Simulation summary

amorphous SiO2 film on amorphous InGaZnO4, O atom (bonded to 1 N at 1.47 Å, 1 Ga at 1.93 Å and 1 In at 2.25 Å; bonded to the added N; 1.6 Å into the amorphous InGaZnO4 from the interface) at an O vacancy with added N (charge +1; 0.3 Å into the amorphous InGaZnO4 from the interface) in a stack; PBEsol ΔSCF on HSE06 geometries (remark: atoms' shifts narrowly missed their lab check; one small model of the interface; includes a wider rearrangement of the stack); O 1s BE shift vs. the same atom without the defect 1.72 eV; O 1s core-level shift in the initial-state approximation, with respect to the same atom in the absence of the defect 1.46 eV; screening part of the defect-induced O 1s core-level shift (same atom, with vs. without the defect) 0.26 eV
amorphous multicomponent oxide with In, Ga and Zn cations in a mole ratio of 10:1:1, O atom (neighbours In at 2.06 Å (which has 5 O), In at 2.09 Å (6 O), In at 2.09 Å (6 O); 2.95 Å from the defect) at an O vacancy (charge 0; the missing O was bonded to 4 In; nearest metals In at 1.7 Å, In at 2.0 Å, In at 2.5 Å, In at 2.9 Å and Zn at 3.7 Å); HSE06 ΔSCF on r2SCAN geometries (remark: not checked against measurements; a learned potential made the glass); O 1s binding energy relative to the average for oxygen in the defect-free film -0.02 eV
amorphous Al2O3 film on amorphous SiO2, O atom (bonded to 3 Al at 1.77 to 1.82 Å; 2.2 Å from the defect's centre; 2.8 Å into the amorphous Al2O3 from the interface) at an O vacancy (charge 0; 2.6 Å into the amorphous Al2O3 from the interface) in a stack; r2SCAN ΔSCF on HSE06 geometries (remark: atoms' shifts narrowly missed their lab check; one small model of the interface); O 1s core-level shift with respect to the mean binding energy in the interior of a-Al2O3 without the defect 0.61 eV
amorphous SiO2 film with W(110) top and bottom electrodes and 1.8 × 10¹⁴ cm⁻² of extra oxygen, O atom (bonded to 1 Si at 1.64 Å and 2 W at 2.05 to 2.24 Å; 2.1 Å from the defect's centre; 1.3 Å outside the electrode's outer plane) at a W vacancy (in the electrode's outer plane) in a stack; LAK ΔSCF on r2SCAN geometries (remark: atoms' shifts narrowly missed their lab check; one small model of the interface; the stack has a lower, rebuilt form); O 1s BE shift vs. the same atom without the defect -0.41 eV
amorphous In-Zn oxide (In:Zn = 1:5), O atom (neighbours Zn at 1.93 Å (which has 4 O), Zn at 1.95 Å (4 O), Zn at 1.99 Å (4 O), Zn at 2.04 Å (3 O); 2.34 Å from the defect) at an O vacancy holding one H (charge -1; as H on metal; the missing O was bonded to 1 In and 3 Zn; nearest metals Zn at 1.6 Å, Zn at 1.9 Å, In at 2.1 Å, Zn at 2.5 Å and Zn at 3.1 Å); HSE06 ΔSCF on r2SCAN geometries (remark: not checked against measurements; a learned potential made the glass; it may ionize in a larger cell; metals trap two of the electrons, and in HSE06 such forms are almost never as stable as charge +1; without the cell's charged background, about 0.2 eV higher per unit of positive charge); O 1s binding energy relative to the average for oxygen in the defect-free film -0.06 eV
amorphous multicomponent oxide with In, Ga and Zn cations in a mole ratio of 1:4:1, O atom (neighbours Ga at 1.81 Å (which has 4 O), Zn at 1.88 Å (4 O), Zn at 2.05 Å (4 O); 2.63 Å from the defect) at an O vacancy (charge +2; the missing O was bonded to 2 In and 1 Ga; nearest metals In at 2.3 Å, Ga at 2.7 Å, In at 2.8 Å, Ga at 3.1 Å and Ga at 3.3 Å); LAK ΔSCF on r2SCAN geometries (remark: not checked against measurements; a learned potential made the glass; without the cell's charged background, about 0.2 eV higher per unit of positive charge); O 1s binding energy relative to the average for oxygen in the defect-free film -0.44 eV
amorphous Al2O3 on amorphous InGaZn4O7, O atom (bonded to 3 Al at 1.79 to 1.87 Å; 2.1 Å from the defect's centre; 2.0 Å into the amorphous Al2O3 from the interface) at an O vacancy with added 2 H (charge +2; 1.2 Å into the amorphous Al2O3 from the interface) in a stack; PBEsol ΔSCF on HSE06 geometries (remark: atoms' shifts narrowly missed their lab check; one small model of the interface; includes a wider rearrangement of the stack); O 1s core-level shift with respect to the mean binding energy in the interior of a-Al2O3 without the defect 0.31 eV; initial-state term of the O 1s XPS chemical shift, measured from the mean peak position within the amorphous Al2O3 layer of the model without the defect 0.38 eV; O 1s final-state shift, referenced to the mean peak position in the interior of the pristine amorphous Al2O3 -0.07 eV
rutile GeO2 in P4_2/mnm, #136, complex of the O vacancy and a Ga-on-Ge substitution, charge -1, atom: O with 2 Ge at 1.86 to 1.87 Å and 1 Ga at 1.91 Å, 1.9 Å from the defect; HSE06 ΔSCF on r2SCAN geometries (remark: such values missed their lab check); ΔEB(O 1s) relative to the perfect crystal -0.60 eV
amorphous multicomponent oxide with In, Ga and Zn cations in a mole ratio of 3:2:1, O atom (of a hydroxyl; neighbours Ga at 1.88 Å (which has 4 O), Zn at 2.07 Å (5 O); H at 0.969 Å; 0.97 Å from the defect) at interstitial H (charge +1; as a hydroxyl; nearest metals Ga at 2.4 Å, Zn at 2.5 Å, Ga at 2.8 Å, Zn at 2.9 Å and Ga at 3.1 Å); HSE06 ΔSCF on r2SCAN geometries (remark: a learned potential made the glass; without the cell's charged background, about 0.2 eV higher per unit of positive charge); O 1s binding energy relative to the average for oxygen in the defect-free film 1.62 eV
amorphous SiO2 with a monoclinic HfO2(001) overlayer, O atom (bonded to 1 Si at 1.60 Å and 1 Hf at 2.00 Å with an angle of 129°; 8.1 Å from the defect's centre; 0.9 Å into the amorphous SiO2 from the other interface) at interstitial H (charge -1; 4.7 Å into the amorphous SiO2 from the interface) in a stack; HSE06 ΔSCF (remark: atoms' shifts narrowly missed their lab check; one small model of the interface; includes this model's interface dipole); O 1s CLS vs. the average BE in the defect-free m-HfO2 interior -0.13 eV
monoclinic HfO2 in P21/c, Mg on Hf's site next to Sc on Hf's site, charge -1, atom: O with 1 O at 1.50 Å, 1 Mg at 2.05 Å and 1 Hf at 2.20 Å, 2.1 Å from the defect; r2SCAN ΔSCF (remark: such values missed their lab check); O 1s core-level shift relative to the same site in the perfect crystal 1.94 eV; O 1s core-level binding energy shift relative to the average over O sites in the perfect crystal 1.70 eV; O 1s initial-state CLS vs. the equivalent site in defect-free bulk 1.79 eV; final-state contribution to the O 1s core-level shift relative to the same site in the perfect crystal 0.15 eV
amorphous HfO2 film on amorphous InGaZnO4, O atom (bonded to 3 Hf at 2.04 to 2.13 Å; 2.7 Å from the defect's centre; 1.7 Å into the amorphous HfO2 from the interface) at an O vacancy with added H (charge +3; 2.7 Å into the amorphous HfO2 from the interface) in a stack; HSE06 ΔSCF (remark: atoms' shifts narrowly missed their lab check; one small model of the interface; includes a wider rearrangement of the stack; atoms move off their sites; the passivant doesn't stay bonded at the defect); O 1s core-level shift with respect to the mean binding energy in the interior of a-HfO2 without the defect 0.92 eV